Task: estimate the GGA-PBEsol result for a (100)-oriented surface of tetragonal MnRh2Sb (film thickness 8.2 Å).
Answer: workfunction 4.51 eV

Task: estimate the r2SCAN+SOC result for S3Sc2Zr in No. 194.
Answer: density of states N(E) averaged over approximately EF ± 0.4 eV 0.440 states/eV per atom

Q: What does HISS give for a (100)-oriented surface of ordered CdSn0.5Si0.5P2 in No. 82 (film thickness 8.6 Å) (remark: doubtful: it includes the strain energy of another functional's geometry)?
A: The specific surface energy is 0.99 J m⁻².

Q: What does PBEsol0 give for MgO6Sc2V in No. 1?
A: The calculated largest Eg near the Fermi energy is 3.662 eV, the calculated electronic gap between occupied and empty levels is 3.662 eV and the maximum spin magnetic moment on a single atom is 0.814 μ_B.

Task: estimate the HSE result for a neutral antimony vacancy defect in AuPd2SbSn in No. 156 (30-atom supercell, referenced to the pure elements) (remark: doubtful: it includes the strain energy of another functional's geometry).
Answer: formation energy 1.31 eV

Q: What does r²SCAN give for a (100)-oriented surface of ordered La2S0.5Se2.5 in No. 71 (film thickness 6.5 Å)?
A: The mean nearest-neighbour distance is 2.881 Å, the vertical distance between the film's topmost and bottommost nuclei is 4.657 Å and the minimum interatomic distance is 2.842 Å.

Q: What does HSE give for ruthenium on the aluminum site in AlC2Zr3 MAX phase (1-in-6 replacement) (remark: doubtful: it includes the strain energy of another functional's geometry)?
A: The substitution energy is 1.25 eV.

Task: estimate the r²SCAN result for a (101)-oriented surface of GeSY in No. 129 (film thickness 10.3 Å) (remark: doubtful).
Answer: density of states N(E) averaged over approximately EF ± 0.2 eV 0.198 states/eV per atom